| Compound | Symmetry | Case | Theory | Remark | Magnetization M [μB/atom] |
|---|---|---|---|---|---|
| In1 Pt2 U1 | I4/mmm | (001)-plane biaxial strain: +1% | rev-vdW-DF2 | - | 0.00 |
| B1 Fe6 N2 | P-31m | at p = 15 GPa | SOGGA | - | 0.87 |
| Ti3Pd2PtIn3 | P-62m | +3.6% uniaxial strain along [0001] | r2SCAN | - | 0.19 |
| Bi1 O6 Os1 Sr2 | R-3 | - | HSE12s | - | 0.30 |
| Cu2MoCl6 | R-3 | +1.5% biaxial strain in the (0001) plane, other dimensions held | rev-vdW-DF2 | - | 0.22 |
| Sr2FeAsO6 | I4/m | spins ferromagnetic | LDA+U | - | 0.50 |
| Pd5 V1 | Cmmm | - | PBEsol+SOC | - | 0.13 |
| Sc2CoGa | P4/mmm | - | HISS | - | 0.29 |
| Al1 Fe1 U1 | P-62m | - | LDA | - | 0.00 |
| Br1 Ni1 O3 Sr2 | P4/nmm | - | r2SCAN | - | 0.14 |
| In1 Ni1 O6 Sc2 | R3 | - | LDA+U | - | 0.30 |
| Pt3 Se6 Te2 V1 | P3m1 | under uniaxial strain of +2% in the [11-20] direction | LDA | - | 0.13 |
| Fe1 Mo1 Se6 Sr2 | Fm-3m | - | PBEsol | - | 0.46 |
| Al2 Mn3 Pd1 Zr2 | P3m1 | - | HSE06 | - | 1.32 |
| Au4 Fe1 Ga2 Mn1 | P4/mmm | - | HISS | - | 0.96 |
| Co2Ir3Al4 | Pmmm | on the lattice of Co2Cu3Al4 | PBEsol | - | 0.36 |
| Au2 Ni7 | P-62m | - | PBEsol | - | 0.48 |
| Fe2Co3 | P3m1 | - | BLYP | - | 1.75 |
| perovskite-type Mn4C | Pm-3m | +2.4% uniaxial strain along [001] | r2SCAN | - | 2.52 |
| KSmS2 | R-3m | - | SCAN+rVV10 | - | 1.25 |
| PuGa | I4/mmm | +2.25% uniaxial strain along [110], other dimensions held | LDA | doubtful: it relaxed to a cell whose proportions differ from the given one's by over 8% | 2.53 |
| Al2 Co1 O8 S1 | Cmmm | (001)-plane biaxial strain: +1.6% | r2SCAN | - | 0.08 |
| Cd3 Fe1 Ge2 O8 | Pmc21 | - | r2SCAN | - | 0.29 |
| FeRh4Si2 | R-3m | - | PBEsol+SOC | - | 0.58 |
| TiNbF6 | Fm-3m | - | r2SCAN | doubtful: a missing or small moment may come from starting with too little spin, or none | 0.14 |
| Co1 Fe6 Si7 | P4/mmm | - | MS-PBEl | - | 0.07 |
| Fe2 Pb1 | P-3m1 | - | r2SCAN | - | 1.81 |
| Ba2 Co1 La1 O6 | Fm-3m | (001)-plane biaxial strain: +2% | PBEsol | - | 0.20 |
| C2 Co1 Pu1 | Amm2 | (001)-plane biaxial strain: +2.25% | vdW-DF2 | - | 1.24 |
| KSmO2 | R-3m | +2.25% uniaxial strain along [11-20] | HSE06 | - | 1.25 |
| Fe1 Zn6 | Fm-3m | FM spin arrangement | LDA | - | 0.14 |
| Co1 Mo1 Ti1 W1 | Imm2 | under uniaxial strain of +1% in the [010] direction | SCAN+rVV10 | - | 0.34 |